First-principles data

Q: What does DFT-LDA give for the (11-20) surface of TiCo2P2 (#164) (3.6 Å film)?
A: The mean density of states in a window of roughly ±0.2 eV centred on E_F is 1.327 states/eV per atom and the spin polarization P close to the Fermi level is -41.09 %.

Task: estimate the PET-OMat-S (machine-learned potential) result for CaMg2Al2N4 (#8).
Answer: Voigt–Reuss–Hill shear modulus 79.19 GPa, E_Hill 196.3 GPa and VRH Poisson's ratio 0.240

Task: estimate the r2SCAN+SOC result for a substitutional gallium impurity at the aluminum site (Ga(Al)) (8-fold site) in CoAgAl3 (#156) (1 in 18).
Answer: mean density of states in a window of roughly ±0.4 eV centred on E_F 0.299 states/eV per atom

Task: estimate the r2SCAN meta-GGA result for N substituting for O in Hf3O (P6322) (1 in 6).
Answer: unit-cell edge length a 5.568 Å, c 5.113 Å, average distance from the dopant site to its 6 nearest neighbors 2.221 Å and relative variation of the volume per atom 0.165 %